First-principles data

crystal	symmetry	theory	remark	mixing energy relative to HfZrS₃ and HfZrO₃ in the C2/m structure [meV atom⁻¹]
Hf₂Zr₂SO₅	P1	r²SCAN	doubtful: the cell and its end members may not have kept one structure	16.35